{"compound": "W₂TaMo₃", "space_group": "Cmm2", "method": "DFT-PBEsol", "volume [Å³/atom]": 15.8}
{"compound": "GaAl₂N₃", "space_group": "C222", "method": "DFT (LDA)", "volume [Å³/atom]": 10.7}